Simulation summary

Crystal & Symmetry & System & Method & Result \\
\hline
Nb$_4$VC$_5$ & C2/m, No. 12 & - & DFT-r2SCAN & mean density of states in a window of roughly ±0.2 eV centred on E$_F$ 0.374 states/eV per atom \\
Rb4GaI5 & I4 & - & DFT-PBEsol & directionally averaged hole effective mass (harmonic mean) 1.706 m_0; Voigt–Reuss–Hill shear modulus 5.37 GPa; E$_{VRH}$ 13.96 GPa; C11 26.35 GPa; C12 6.73 GPa \\
AuBiTe & - & (001) thin film, ≈10-Å-thick layer with the outermost Bi substituted by As, indices in the ordered crystal's lattice basis & HISS & computed bandgap 0.00 eV \\
Zr$_2$PtPdGa$_2$ & P-6m2, No. 187 & neutral zirconium-site vacancy, periodic cell with 36 atoms & DFT-r2SCAN & mean radial shift ⟨Δr⟩ of the defect's first neighbours (negative if inward) -0.097 angstrom; maximum atomic displacement in the host lattice 0.303 angstrom \\